Calculated properties

Compound & Symmetry & System & Functional & Remark & Result \\
\hline
TiSi & Pnma & Ga on Si's site, rich limits set by the pure elements or spontaneous vacancies, ignoring other compounds & optB86b-vdW on r²SCAN geometries & not checked against measurements & Ga impurity formation energy in the Ti-rich limit, referenced to bulk Ga -0.97 eV; Ga impurity formation energy in the Si-rich limit, referenced to bulk Ga 0.58 eV \\
monolayer MoS2 decorated with F at 5.7 per nm² & - & recoil ejection of MoF6S2 from the surface, outward momentum normal to the surface imparted to the entire MoF6S2 moiety, attached via 1 Mo–S bond with its Mo lying 2.59 Å beneath the topmost atom, 1.40 nm² simulation cell, 0 K & r²SCAN molecular dynamics & not checked against measurements; the threshold for a recoil of one of its atoms alone could be quite different & critical recoil energy 0.548 eV; ratio of the threshold recoil energy Tth to the fixed-atom removal energy E_rem 0.68 \\
decomposition of adsorbed COOH to adsorbed CO and adsorbed OH on Hf/N-terminated HfN(100) & - & - & RPBE//rev-vdW-DF2 & not checked against measurements & ΔrE for separately adsorbed species -0.80 eV \\
gaseous Ni(CO)2(NCMe) & - & name: (acetonitrile)dicarbonylnickel & PBE0-D3(BJ)//ωB97X-D3(BJ) & not checked against measurements; the ion may have a lower form & EA (adiabatic) 0.44 eV \\
slab model of the monoclinic HfO2 (-111) surface (P21/c, free-standing, 5 cation layers) & - & 6 H2O adsorbed on each surface per 44 Å² cell & r²SCAN+rVV10 & not checked against measurements; some molecules are loosely bound and turn easily; sensitive to the arrangement of H & ionisation energy change ΔIE from the bare film (bulk band-edge reference, two-face average) -1.73 eV \\
V3Si & Pm-3n & randomly placed Si vacancies, 6.2 per 100 lattice sites, or 25% of the Si sites, begun with parallel moments & DFT (PBEsol) & many defects may have changed form on relaxing & RMS atomic displacement from lattice sites 0.50 Å; ε₁,max over all cells, relative to the perfect crystal at equal volume, ±2 points 1.6 % \\
Re & P63/mmc & free-standing 0.89 nm thick (0001) film, 4 atomic layers & RPBE on rescaled r²SCAN geometries & this method missed its lab check on elements' work functions & WF 4.88 eV \\
a-SiO2 slab with a trimethylsilyloxy surface density of 2.1/nm² and a surface OH density of 2.1/nm² & - & etch step (*O)3Si(OH) + HF(g) + HF(g) → (*O)3SiF + HF(g) + H2O(g) (HF replacing OH, with a second HF as the proton's relay), reacting Si initially has O nearest neighbors at 1.60, 1.61, 1.62 and 1.65 Å and loses its bond to the one at 1.62 Å, 1.45 nm² cell & rev-vdW-DF2//r²SCAN+rVV10 & r2SCAN+rVV10 missed its lab check on barriers; one patch of a glass that a learned potential made; one site of one small amorphous model & E(TS) − E(adsorbed reactants) 0.96 eV; transition-state energy relative to the separated reactants -0.08 eV; reverse activation energy relative to the adsorbed products 0.91 eV; effective barrier (largest energy rise from an earlier to a later state along the pathway, including desorption) 0.96 eV \\
gas-phase formation of Rh(OH)3F3 and HF from Rh(OH)2F4 and H2O by protonolysis & - & - & ωB97X-D3(BJ) & - & d(Rh-F) for the reacting bond of reactant 1 1.87 Å; Rh-F Mayer BO (reacting bond, reactant 1) 0.78; first reactant's Hirshfeld charge on rhodium 0.86 e; R_H–O (reacting bond in reactant 2) 0.96 Å; BO_Mayer(H–O) of the reacting bond in reactant 2 1.00 \\
HfZrO4 & Pc & S on O's site, polar orthorhombic phase, Hf and Zr in alternate (001) planes, charge -1, spin 1/2, on the O site with 1 Hf and 2 Zr at a mean 2.11 Å, about C1 symmetry, nucleus: Zr with 7 O at 2.09 to 2.22 Å, 3.19 Å from the atom with the most spin & PBEsol on HSE06 geometries & hardly checked against measurements for such a metal; the orbital term is left out, and may be large; the isotropic part lacks core polarization & Zr-91 spin-dipolar hyperfine constant A_dip (A∥ = A_iso + 2A_dip) -6.42 MHz \\
amorphous Ga-Zn-O with Ga:Zn = 1:2 & - & O atom (bonded to 3 Ga; 3.62 Å from the defect) at an O vacancy (charge +2; the missing O was bonded to 1 Ga and 2 Zn; nearest metals Zn at 2.0 Å, Ga at 2.0 Å, Zn at 2.2 Å, Ga at 3.2 Å and Zn at 3.2 Å) & LAK on r²SCAN geometries & such values missed their lab check; a learned potential made the glass; includes a lasting rearrangement of the glass & NQCC C_Q for ¹⁷O 4.93 MHz \\
Ta at the fcc Cu Σ17(410)[001] symmetric tilt grain boundary & - & Cu substitutional site, 1.9 Å off the boundary plane, 1 solute/0.79 nm² & r2SCAN meta-GGA & this method missed its lab check & E_seg vs. substitutional solute in bulk Cu (E_seg < 0: segregation favored) -0.23 eV \\